Simulation summary

When Sn₃Eu [Pm3̄m] is calculated with r2SCAN+U, the ⟨μ_spin(Eu)⟩ including induced moments is 7.06 μ_B.
When FeNbMo2Se8 [Pmm2] is calculated with r2SCAN+rVV10, the electric field gradient Vzz at Fe is -2.02 ×10²¹ V/m², the ηQ(Fe) is 0.67, the electric field gradient Vzz at Nb is -9.29 ×10²¹ V/m², the ηQ(Nb) is 0.41, the Nb quadrupolar coupling constant CQ (absolute value) is 71.9 MHz and the highest ν_NQR(Nb) is 11.8 MHz.
We ran DFT (r2SCAN) on Mg2NbRh3 [P4/mmm] and found that its imaginary part of the interband dielectric function at 3 eV is 17 and its imaginary part of the interband dielectric function at 5 eV is 9.1.
We ran r2SCAN+U+rVV10 on KCoIrCl6 [C2] and found that its electron DOS effective mass is 23 mₑ, its effective density of states at the conduction band edge at 300 K is 2.7e+21 per cm³, its energy offset of the next same-spin conduction band is 0.25 eV, its E_CBM(opposite spin) − E_CBM is 0.27 eV, its hole eff. mass is 5.5 mₑ and its hole DOS effective mass is 5.0 mₑ.
When InCuSm [P6̄2m] is calculated with DFT (r2SCAN), the samarium 5d occupation number per atom is 2.3, the band center ε_5d − EF of occupied Sm states is -2.02 eV, the copper 3d occupation number per atom is 9.7, the band center ε_3d − EF of occupied Cu states is -3.22 eV, the indium 5s occupation number per atom is 1.2 and the band center ε_5s − EF of occupied In states is -5.77 eV.
When Ba2AcNpN4 [P2/m] is calculated with DFT (r2SCAN), the net magnetic moment μ is 0.22 Bohr magnetons per atom.
We ran r2SCAN+rVV10 on La₆Sb₂Se₃S [C2/m] and found that its real part of the dielectric function at 633 nm is 4.9 and its optical dielectric constant (imaginary part, 633 nm) is 3.5.
When IrIn2Sn [Cmcm] is calculated with DFT (r2SCAN), the density of states at the Fermi energy including spin-orbit interaction is 0.35 per eV per atom.
We ran r2SCAN + SOC on C₇H₆N₄Zn [C2/c] and found that its spin-orbit-induced spin splitting in the valence band is 0.00 meV, its VB spin-splitting coefficient α is 0.00 eV Å, its spin-splitting energy ΔE (CB) is 0.00 meV and its CB spin-splitting coefficient α is 0.00 eV Å.
We ran r2SCAN+rVV10 on C₁₀H₁₀BaO₈S₂ [C2/c] and found that its formation enthalpy is -0.76 eV/atom.
When Sn₂Ga₂In₇ [C2/m] is calculated with DFT (r2SCAN), the minimum In–Ga interatomic distance is 2.98 angstrom, the minimum Ga–Sn interatomic distance is 2.99 angstrom and the nearest-neighbour In–In distance is 3.10 angstrom.
When PtCaSrBa₂ [P4/mmm] is calculated with DFT (r2SCAN), the mean Bader basin volume V_Bader of Ba is 38.7 Å³, the mean Bader basin volume V_Bader of Sr is 31.5 Å³, the mean Bader basin volume V_Bader of Ca is 82.3 Å³ and the mean Bader basin volume V_Bader of Pt is 45.9 Å³.